Q: What does evGW0@r2SCAN give for Na4HgP2 in R-3m?
A: The calculated band gap is 1.8 eV.

Task: estimate the WC result for NaKCd2As2 in P4mm.
Answer: calculated band gap 0.0 eV

Q: What does HSE06 give for Y2O2ClBr in P4mm (remark: doubtful: it relaxed to a cell whose proportions differ from the given one's by over 8%)?
A: The calculated band gap is 6.1 eV.

Q: What does HSE06 give for Nb2Ta3V in R-3m?
A: The calculated band gap is 0.0 eV.